DFT results

With HSE06 hybrid DFT, we obtain for Re<sub>Al</sub> in sapphire (Al<sub>2</sub>O<sub>3</sub>) (charge -1, spin 1/2, about C1 symmetry, nucleus: Al with 6 O at 1.81 to 1.99 Å, 3.51 Å from the atom with the most spin) (remark: the isotropic part lacks core polarization) a ²⁷Al isotropic hyperfine coupling constant of 6.72 MHz and a ²⁷Al dipolar hyperfine coupling b (A<sub>∥</sub> = a<sub>iso</sub> + 2b) of 0.80 MHz.